## CrMnP2 (space group Pnnm)
LDA results
remark: doubtful: it includes the strain energy of another functional's geometry
E$_{f}$: -0.56 eV per atom

## rhombohedral Zn$_{2}$HgMg$_{2}$Te$_{5}$ (space group R3m, #160), ordering with R3m symmetry, 12% of pairs unlike
SevenNet-l3i5 (machine-learned potential) results
E$_{f}$: -0.56 eV per atom

## cubic Al$_{3}$ScN$_{4}$ (space group P$\bar{4}$3m, #215)
LAK results
E$_{f}$: -1.54 eV per atom

## monoclinic Sn$_{4}$SiGeP$_{8}$ (space group Pm, #6)
PET-OMAD-S (machine-learned potential) results
E$_{f}$: 0.20 eV per atom

## HfSiGeO6 (space group P2)
TPSS results
remark: doubtful: it includes the strain energy of another functional's geometry
E$_{f}$: -2.55 eV per atom

## rhombohedral TiSnPb$_{2}$O$_{6}$ (space group R3m, #160)
MACE-MPA-0 (machine-learned potential) results
E$_{f}$: -1.99 eV per atom

## Ca2ZrTiO6 (space group P4/mmm)
SevenNet-l3i5 (machine-learned potential) results
E$_{f}$: -3.05 eV per atom

## rhombohedral InZnScO$_{4}$ (space group R3m, #160)
r²SCAN+rVV10 results
E$_{f}$: -2.47 eV per atom